Calculated properties

When an O atom (bonded to 1 In, 1 Ga and 1 Zn; 2.69 Å from the defect) at an O vacancy holding one H (charge +1; as H on metal; the missing O was bonded to 2 In, 1 Ga and 1 Zn; nearest metals Ga at 1.7 Å, Zn at 2.0 Å, In at 2.6 Å, In at 2.9 Å and Ga at 3.2 Å) in amorphous InGaZnO4 of low density (5.53 g/cm³) is calculated with HSE06 on r2SCAN geometries (remark: such values missed their lab check; a learned potential made the glass), the quadrupole coupling C_Q of ¹⁷O is 5.78 MHz. We ran HSE06 on r2SCAN geometries on an O atom (bonded to 3 In; 3.07 Å from the defect) at an O vacancy holding one H (charge -1; as H on metal; the missing O was bonded to 1 In and 2 Ga; nearest metals In at 1.5 Å, Ga at 1.7 Å, Ga at 2.7 Å, Ga at 3.5 Å and In at 3.7 Å) in a-InGaO (In:Ga = 1:1) (remark: such values missed their lab check; a learned potential made the glass; metals trap two of the electrons, and in HSE06 such forms are almost never as stable as charge +1) and found that its quadrupole coupling C_Q of ¹⁷O is 5.46 MHz.